Computed values

At the r2SCAN meta-GGA level, triclinic Ni2GaSeS2 (space group P1) shows a Ni RMS displacement per axis at 298 K of 0.109 Å, a Ga RMS displacement per axis at 298 K of 0.100 Å, a Se RMS displacement per axis at 298 K of 0.092 Å and a S RMS displacement per axis at 298 K of 0.099 Å.

According to r2SCAN+U and HSE06, CrTiMoO6 (space group P42nm) has a longitudinal piezoelectric e constant maximised over direction of 1.49 C m⁻², a maximum d33 over all directions of 3.6 pC/N, a largest shear piezoelectric modulus d of 6.1 pC/N, a hydrostatic d coefficient magnitude of 3.2 pC/N, a highest longitudinal piezoelectric coefficient g of 9.1 mV m/N and a maximum thickness-mode electromechanical coupling coefficient k_t² of 1.3 %.

At the r2SCAN + SOC level, holes in MgHgCd2Se4 (space group I-42m) (remark: The undoped crystal's own electrons and holes change the coefficient by 10 μV/K or more up to 10¹⁸ per cm³ at 900 K, and the second set's often at heavier doping and lower temperature too. Those values hang on the gap, and on giving electrons and holes the same relaxation time. r2SCAN usually makes a gap too narrow. HSE06 gives these bands a gap of 1.50 eV) shows a Seebeck coefficient (1e+18 cm⁻³ doping, 300 K) of 527 μV K⁻¹, a Seebeck coefficient (1e+19 cm⁻³ doping, 300 K) of 331 μV K⁻¹, a Seebeck coefficient (1e+20 cm⁻³ doping, 300 K) of 153 μV K⁻¹ and a Seebeck coefficient (1e+21 cm⁻³ doping, 300 K) of 54 μV K⁻¹.

According to r2SCAN meta-GGA, Al2SiO4F2 (space group Pnma) (at 300 K) has a lattice thermal conductivity (κl) along [100] of 26 W/mK, a κL along b of 23 W/mK and a κL along c of 25 W/mK. Experiment gives Al2SiO4F2 (Pnma) a thermal conductivity of 23.4 W/(m K) (topaz, 273 K, mineral) and a thermal conductivity of 17.7 W/(m K) (topaz, along c).